First-principles data

zinc-blende SiGe, (110) surface, film thickness: 21.5 Å, termination: H | PET-OMAD-S (machine-learned potential) | E_surf with the bulk solid and H2 molecules as reference states: 0.233 J m⁻²
4H-SiC in P63mc, (10-10) surface, film thickness: 10.7 Å, termination: H | WC (remark: doubtful: it includes the strain energy of another functional's geometry) | E_surf with the bulk solid and H2 molecules as reference states: -0.006 J m⁻²
4H-Ge, (0001) surface, film thickness: 6.7 Å, termination: H | rev-vdW-DF2 (remark: doubtful: it includes the strain energy of another functional's geometry) | E_surf with the bulk solid and H2 molecules as reference states: 0.453 J m⁻²